Computed values

Crystal & Symmetry & System & Method & Remark & Result \\
\hline
monoclinic Al2HgSe2 & C2/m, #12 & - & PBEsol & - & mean atomic volume 26.7 A^3/atom \\
tetragonal Rh8Nb & I4/mmm, #139 & (110)-oriented surface, 11.4-Å-thick slab & r2SCAN+SOC & - & work function Φ 4.77 eV \\
Hf2S3Te & - & neutral vacancy on the Hf sublattice (V_Hf) (4-fold site) in a sheet, supercell size: 36 atoms & PBEsol & doubtful: this method may have relaxed the cell to another structure than the given one & calculated max. energy gap near EF 0.475 eV; calculated E_LUMO − E_HOMO 0.000 eV \\
trigonal Rh3Ge2 & P-3m1, #164 & neutral vacancy on the Ge sublattice (V_Ge), 30-atom host supercell, Ge-rich regime & r2SCAN & doubtful & formation enthalpy 3.18 eV \\
monoclinic Ca8Sr4Ba & C2/m, #12 & (110)-oriented surface, 15.5-Å-thick slab & r2SCAN & - & surface energy 0.51 J/m² \\
NbPd2 & I4/mmm & (100) surface, 8.4 Å film & r2SCAN & - & average DOS within approximately ±0.2 eV of the Fermi level 0.799 states/eV per atom \\
hexagonal Mg3Ca & P63/mmc, #194 & - & optB88-vdW & - & average DOS within approximately ±0.2 eV of the Fermi level 0.544 states/eV per atom \\
tetragonal In5Ag & P4/mmm, #123 & - & rMS-RPBEl & - & average DOS within approximately ±0.2 eV of the Fermi level 0.385 states/eV per atom \\
Hg3Zn3Se4Te2 & Cm & neutral Te vacancy (next to 2 Hg and 2 Zn), 36-atom cell, from the pure elements & PET-OMat-S (machine-learned potential) & - & formation enthalpy 1.26 eV \\
trigonal Ga6Hf10C & P-31m, #162 & - & PBEsol & - & formation energy -0.59 eV/atom \\
orthorhombic Zn8Pt2Mn & Immm, #71 & (010)-oriented surface, 7.0-Å-thick slab & HSE06 & not the ground state & total magnetic moment per atom 0.40 μ_B/atom \\
ScZrN2 & R-3m & O substituting for N, 1 in 14 & r2SCAN+D3(BJ)-ATM & - & energy of substitution -1.83 eV \\